Computed values

* AgCuCdGeSe₂S₂ (space group C2): SOGGA mean atomic volume 22 Å^3/atom
* Ga₂Al₃As₃Sb₂ (space group Imm2), (001) in-plane biaxial strain of +1.5%: r2SCAN meta-GGA strain energy per atom 3.627 meV/atom, mean in-plane normal stress in the tension-positive convention 1.503 GPa
* B₃P₂Sb (space group P3m1): PBEsol on HSE06 bands + spin-orbit coupling orientation-averaged electron mobility at 300 K 743.2 cm²/(V s), μe,ab (300 K) 756.5 cm²/(V s), mobility of electrons parallel to the c axis at T = 300 K 716.5 cm²/(V s), electron mobility (strain-plane average, 300 K) 756.5 cm²/(V s), 300 K electron mobility, perpendicular to the plane of strain 716.5 cm²/(V s), 300 K hole mobility μp, avg. over crystal directions 1827 cm²/(V s)
* Mg2In2Se5 (space group P-3m1): HSE06+D3(BJ) computed Eg (direct) 1.516 eV